{"formula": "Ca5Rh2Ag2", "sg": "Cmce", "xc": "DFT-r2SCAN", "mean Bader basin volume (Ca) [Å³]": 15.3, "mean Bader basin volume (Rh) [Å³]": 35.7, "mean Bader basin volume (Ag) [Å³]": 40.5}
{"formula": "Ni5P4", "sg": "P6_3mc", "xc": "DFT-r2SCAN", "bulk modulus [GPa]": 186}